Calculated properties

With DFT-PBE, we obtain for triclinic In$_{2}$GaAlSb$_{2}$As$_{2}$ [P1] (superlattice with a 2 + 2 repeat) an enthalpy of formation of -0.19 eV atom⁻¹. With SCAN, we obtain for ScVAlAs [Pm] (remark: doubtful: it includes the strain energy of another functional's geometry) an enthalpy of formation of -0.44 eV atom⁻¹. Calculations on trigonal H$_{2}$CaCdO$_{2}$Cl$_{2}$ [P3m1] (superlattice with a 2 + 2 repeat) with DFT (r2SCAN) yield an enthalpy of formation of -1.81 eV atom⁻¹. With DFT (r2SCAN), we obtain for tetragonal thorium nitride bromide [P4/nmm] a unit cell dimension a of 4.071 angstrom, a theoretical density of 8.019 g/cc, a mean nearest-neighbor separation of 2.676 angstrom and a Br–neighbour distance averaged over the 18 closest atoms of 3.717 angstrom. Experiment gives it a = 4.11, c = 7.468 Å (PbFCl type). With PBE+D3(BJ), we obtain for a 2D sheet of ordered PtS$_{0.5}$Te$_{0.5}$ (two monolayers in the same orientation, sulfur above platinum) (remark: doubtful) a WF of 4.54 eV. With PET-OMAD-S (machine-learned potential), we obtain for trigonal Ba$_{2}$AgAuBi$_{2}$ [P$\bar{3}$m1] (superlattice with a 2 + 2 repeat) a bulk modulus B of 38 GPa. With DFT (LDA), we obtain for a sheet of ScSbTe3 (two layers, turned 180°, Te over a deeper Te) (remark: doubtful: the gap is so narrow that the bands may be crossed or inverted) a calculated band gap E$_{g}$ of 0.04 eV. Calculations on a 2D sheet of tungsten(IV) selenide (two monolayers in the same orientation, selenium above tungsten) with rev-vdW-DF2 yield a bilayer binding energy of 0.330 J/m².